Calculated properties

[B3LYP-D4/C-PCM with no outer waters] [Mn(OH)(H₂O)₅]2+ cation in aqueous media, octahedral, S = 2: highest ν_harm = 3812 1/cm
[B3LYP-D4/C-PCM with no outer waters] aqueous [Cu(C6H6NO6)(H2O)]²⁻, roughly tetrahedral, singlet, ligand bound by 1 amine N and 2 carboxyl O; ligand, in any protonation state: nitrilotriacetate: highest ν_harm = 3812 1/cm